{"compound": "CaPd₂Ge", "space_group": "Pnma", "method": "r²SCAN", "imaginary dielectric function ε2 (interband only) at 0.5 eV": 50, "imaginary dielectric function ε2 (interband only) at 0.75 eV": 36, "imaginary dielectric function ε2 (interband only) at 1 eV": 23, "imaginary dielectric function ε2 (interband only) at 1.25 eV": 17, "imaginary dielectric function ε2 (interband only) at 1.5 eV": 16, "imaginary dielectric function ε2 (interband only) at 2 eV": 16}